With r²SCAN molecular dynamics, we obtain for the recoil ejection of OH from the surface of hydroxylated α-Al2O3(1-102), with 4.1 terminal OH and 4.1 bridging OH per nm² (kick along the outward normal to the group OH as a whole, which has 1 O-Al bond to the surface and whose O lies 0.75 Å below the highest atom, 1.22 nm² cell at 0 K, one trajectory after a recoil of 6.946 eV) an upward displacement of the OH after 6.26 fs of 0.54 Å, an upward displacement of the OH after 13.44 fs of 1.06 Å, an upward displacement of the OH after 21.89 fs of 1.57 Å, an upward displacement of the OH after 30.89 fs of 2.03 Å and an upward displacement of the OH after 42.89 fs of 2.54 Å.